First-principles data

We ran r2SCAN meta-GGA on Au at the Cu position (Au_Cu) (site 1 of 3) in rhombohedral Ca3Cu4 (#148) (1 in 16) and found that its near-Fermi-level density of states (DOS, window half-width ≈ 0.4 eV) is 0.432 states/eV per atom. When the (11-20) surface of CaHgBr2 (R-3m) (4.1 Å film) is calculated with MVS, the valence band maximum below the vacuum level is 5.21 eV. We ran r2SCAN meta-GGA on Ge8Sn4SeSTe10 (Cm) (remark: doubtful) and found that its CBM effective mass is 0.23 m0. When tetragonal HfAuAg (#107) is calculated with r2SCAN meta-GGA, the a-axis lattice constant is 3.536 Å and the c lattice constant is 8.797 Å. We ran MS-PBEl on a neutral W vacancy defect (v_W) (next to 4 Ti and 4 W) in trigonal TiTaW2 (#164) (36-atom cell) and found that its near-Fermi-level density of states (DOS, window half-width ≈ 0.4 eV) is 1.050 states/eV per atom. We ran r2SCAN meta-GGA on Fe at the Mg position (Fe_Mg) in güggenite (MgCu2O3) (1 in 8) and found that its a-axis lattice constant is 4.013 Å, its unit cell dimension b is 9.423 Å, its c lattice constant is 3.176 Å, its average distance from the dopant site to its 6 nearest neighbors is 2.052 Å and its lattice volume change on a per-atom basis is 0.505 %. We ran r2SCAN+rVV10 on the (010) surface of Ca2MnBiO6 (C2/m) (8.3 Å film) (remark: not the ground state) and found that its calculated Eg is 0.00 eV. We ran DFT (PBEsol) on tetragonal Mg4RhNi(100) (#97) (9.3 Å film) and found that its vacuum work function is 3.45 eV. When cubic AuSb(110) (#225) (10.0 Å film) is calculated with r2SCAN+SOC, the calculated Eg is 0.00 eV. When neutral Al on the Zn site (Al_Zn) in rhombohedral Zn2In3AlO8 (#166) (28-atom cell, from the pure elements) is calculated with HSE06 hybrid DFT (remark: doubtful: it includes the strain energy of another functional's geometry), the ΔEf is -1.27 eV. We ran DFT (PBEsol) on triclinic Cr9Li2Si16 (#1) (far pair) (remark: doubtful) and found that its binding energy Eb of the defect pair (negative for attraction) is 0.418 eV. We ran MACE-MPA-0 (machine-learned potential) on Zn at the Cu position (Zn_Cu) in orthorhombic K4Cu2SbBi (#38) (1 in 8) and found that its ΔE_sub is -0.10 eV. We ran r2SCAN meta-GGA on orthorhombic Sc3SiS2 (#71) and found that its near-Fermi-level density of states (DOS, window half-width ≈ 0.4 eV) is 0.307 states/eV per atom. We ran PET-MAD-S 1.6 (machine-learned potential) on neutral Ag on the Au site (Ag_Au) in sylvanite (AuAgTe4) (24-atom cell, from the pure elements) and found that its ΔEf is 0.33 eV. We ran TM on tetragonal BaAgGaGe2(100) (#119) (4.6 Å film) (remark: doubtful: it includes the strain energy of another functional's geometry) and found that its surface energy σ is 0.87 J/m^2. We ran DFT-LDA on the (101) surface of Hf5Ru4Co (P4/mmm) (12.5 Å film) and found that its vacuum work function is 3.89 eV. We ran DFT-LDA on In substituting for Ga (site 3 of 3) in Ga5AlN5As (P3) (6.67% In) and found that its strong-absorption edge at α = 10 × 10⁴ cm⁻¹ is 3.002 eV, its spectral reflectance at 589 nm is 23.86 %, its index of refraction n for 589 nm light is 2.903, its imaginary part of the refractive index at 589 nm is 0.131, its index of refraction n for 193 nm light is 2.371 and its imaginary part of the refractive index at 193 nm is 1.790. We ran HSE06 hybrid DFT on In3GaAl4N6P2 (Cm) and found that its calculated Eg is 0.45 eV. When the (11-20) surface of InAl3P2Sb2 (P3m1) (6.3 Å film) is calculated with HISS+SOC, the calculated direct band gap is 1.464 eV. We ran r2SCAN meta-GGA on tetragonal Ti2TaRh3(110) (#123) (8.2 Å film) and found that its near-Fermi-level density of states (DOS, window half-width ≈ 0.2 eV) is 0.889 states/eV per atom. When tin-site rhenium in α-SnS (Pnma, #62) (1 in every 16 substituted) is calculated with DFT (PBEsol), the ΔE_sub is 3.31 eV. We ran r2SCAN meta-GGA on Au at the Pt position (Au_Pt) in cubic IrPtCuAl (#216) (1 in 8) and found that its ΔE_sub is 1.00 eV. When neutral U on the Pt site (U_Pt) (next to 3 Al and 6 U) in hexagonal UPtAl (#189) (27-atom cell, from the pure elements) is calculated with PET-OMat-S (machine-learned potential), the ΔEf is 1.94 eV. When Bi substituting for Te in K3TeH (Pm-3m) (1 in 8) is calculated with r2SCAN+D4, the ΔE_sub is 2.87 eV. When Ag10Te4SeS (C2) is calculated with PET-OMAD-S (machine-learned potential), the formation energy is 0.05 eV atom⁻¹. We ran rev-vdW-DF2 on monoclinic In2TeS4 (#12) and found that its hole effective mass mh* harmonically averaged over directions is 0.700 m0. We ran HSE06+D3(BJ) on trigonal ZrSn2Se6 (#164) and found that its calculated width of the largest electronic gap close to EF is 0.825 eV and its calculated HOMO-LUMO gap is 0.825 eV. We ran MN15-L on tetragonal PdAl5 (#140) and found that its near-Fermi-level density of states (DOS, window half-width ≈ 0.4 eV) is 0.254 states/eV per atom. When triclinic Mg4Si3GeP2As6 (#1) is calculated with B1WC, the calculated Eg is 1.97 eV. We ran r2SCAN+D3(BJ) on monoclinic Bi2SSeI2 (#6) and found that its formation energy is -0.62 eV atom⁻¹. We ran BLYP on Bi substituting for Ge (site 2 of 2) in SnGe3O8 (C2) (1 in 6) (remark: doubtful: it includes the strain energy of another functional's geometry) and found that its ΔE_sub is 2.68 eV. When orthorhombic Ga2MnWO8(010) (#65) (10.0 Å film) is calculated with PBEsol+DMFT, the largest lasting magnetic moment of any d shell in the paramagnetic regime is 2.978 μB and the highest instantaneous on-site magnetic moment of the d electrons is 3.180 μB.